First-principles data

the reaction H2* → 2 H* on Si-terminated MnP-type RhSi(011) (axes b < a < c) was studied in rev-vdW-DF2 (remark: not checked against measurements), where its ΔEr (each adsorbed species calculated separately) equals -0.52 eV.
Within r2SCAN+rVV10, wurtzite Al0.67Sc0.33N with Ca on 4.17% of the cation sites and O on 4.17% of the anion sites (stress-free, one quasi-random Al30Sc16Ca2N46O2 cell) is found to have a static dielectric tensor component ε11 = ε22 at constant strain (3 ∥ c) of 9.56 and a static dielectric constant along c at fixed strain of 14.35.
A vacant O site adjacent to Zr at the Hf position (VO–ZrHf) in monoclinic hafnium oxide (O site, CN = 4 (Hf), d_avg = 2.20 Å, M = 1 μB (q = +1), 0 μB (q = 0), metastable at q = +1) was studied in r²SCAN (remark: such energies were too low in their lab check), where its vertical emission energy for recombination of a conduction band electron with the defect in charge state +1 equals 0.77 eV and its E_opt (vertical), electron photoionization to the conduction band from charge 0 equals 2.59 eV.
An O self-interstitial adjacent to an O self-interstitial (Oᵢ–Oᵢ) in IGZO (space group P2/m) (Ga and Zn ordered in rows, charge -2, on the O site with 2 Ga at 1.89 to 1.90 Å and 2 Zn at 1.99 to 2.34 Å, atom: Ga with 6 O at 1.85 to 2.25 Å, 1.9 Å from the defect) was studied in PBEsol ΔSCF on r2SCAN geometries (remark: such values missed their lab check, which had only other elements), where its EB(Ga 2p) − EB(Ga 2p, perfect crystal) equals -1.32 eV.